Crystal  Space group  Functional  Result
Nb7Co  Pm-3  DFT (PBEsol)  density of states within about 0.2 eV of the Fermi energy 1.189 states/eV per atom
CsHBr$_2$  I4/mcm, #140  MACE-MPA-0 (machine-learned potential)  formation energy from the elements -1.22 eV per atom